- CaFePdSi2 (space group I-4m2): PBEsol energy of formation -0.66 eV/atom
- Rh7Sn3 (space group C2/m): r²SCAN energy of formation -0.31 eV/atom
- Y5SeP4 (space group R-3m): HSE06 energy of formation -1.95 eV/atom
- MnFePdNi5 (space group Amm2): HSE06 energy of formation -0.29 eV/atom
- C10H12As2O4 (space group P-1): LDA (remark: doubtful: it includes the strain energy of another functional's geometry) energy of formation -0.28 eV/atom
- ZrTi5C4 (space group P3m1): SCAN (remark: doubtful: it includes the strain energy of another functional's geometry) energy of formation -0.82 eV/atom
- Sn5S3Se6Te (space group P3m1): rev-vdW-DF2 energy of formation -0.34 eV/atom
- Al4B3N3As4 (space group R3m): r²SCAN energy of formation -0.15 eV/atom
- InTeF (space group P-1): r²SCAN+D3(BJ) energy of formation -1.43 eV/atom
- InAlPBi (space group P3m1): RPA@r²SCAN energy of formation -0.12 eV/atom
- MnZnCr3AlSe8 (space group R3m): MACE-MPA-0 (machine-learned potential) energy of formation -0.62 eV/atom
- K2InBr4Cl (space group I4mm): LDA (remark: doubtful: it includes the strain energy of another functional's geometry) energy of formation -1.55 eV/atom